DFT results

## non-crystalline Al2O3 with 7.2 surface OH groups per square nanometer, reaction MoF6 → MoF5* + F* at a full inhibitor layer of acetic acid (bound by AcOH + OH* → C2H3O2* + H2O; 5.4 per nm²), less one molecule per cell,, 1.11 nm² cell
r²SCAN+rVV10 results
remark: one patch of a glass that a learned potential made; the reference layer relaxed to a lower form; the slab has a lower form
Bader charge of the reacting Al atom at the transition state: 2.60 e
Bader charge of the reacting O atom at the transition state: -1.33 e
Bader charge of the reacting Mo atom at the transition state: 3.14 e
Bader charge of the reacting F atom at the transition state: -0.83 e